Simulation summary

1. gas-phase abstraction Ir(acac)(cod) + H → Ir(CH3C(O)CHC(CH2)O)(cod) + H2, acac: acetylacetonate, cod: 1,5-cyclooctadiene: ωB97X-D3(BJ) 298 K reaction entropy at 1 bar 18.2 J/(mol K), ΔZPE_rxn -8.5 kJ/mol
2. P42/nmc tetragonal ZrO2, Zn on 3.12% of cation sites, compensating O vacancies on 1.56% of O sites, epitaxially strained to the (111) plane of the polar phase at -2% biaxial strain, in its own lowest-energy orientation, single Zr31ZnO63 SQS: r2SCAN+rVV10 (remark: not checked against measurements) smallest of the three pseudocubic lattice parameters 5.068 Å, pseudocubic lattice parameter bpc, with apc ≤ bpc ≤ cpc 5.070 Å, longest pseudocubic lattice constant 5.196 Å
3. fluorinated monoclinic HfO2(-111) surface at a F coverage of 18.3 nm⁻², ligand transfer F* + NbCl5 → Cl* + NbFCl4, which hands Cl to a top Hf atom (originally bonded to 5 F and 3 O), 1.31 nm² surface cell: RPBE//r2SCAN+rVV10 (remark: not checked against measurements; the starting site has a lower form; the surface is metastable, as it has a lower form) adsorption energy of the reactant in the initial state, negative when bound 0.97 eV, reaction energy from the separated reactants to the adsorbed products, before desorption 0.24 eV, E_rxn for the most stable form of the surface found, isolated reactants to isolated products 0.30 eV
4. Ge, substitutional C dopant (CGe), neutral point defects, number density 1·10²⁰ cm⁻³: HSE06 (partly with r2SCAN force constants) + T-matrix and Boltzmann transport (remark: the same calculation in r2SCAN missed its lab check) average defect scattering rate of 0.5 THz phonons from the force-constant difference alone 0.0031 ns⁻¹, average defect scattering rate of 1 THz phonons from the force-constant difference alone 0.070 ns⁻¹, average defect scattering rate of 1.5 THz phonons from the force-constant difference alone 0.70 ns⁻¹, average defect scattering rate of 2 THz phonons from the force-constant difference alone 8.1 ns⁻¹, average defect scattering rate of 3 THz phonons from the force-constant difference alone 61 ns⁻¹, average defect scattering rate of 4 THz phonons from the force-constant difference alone 56 ns⁻¹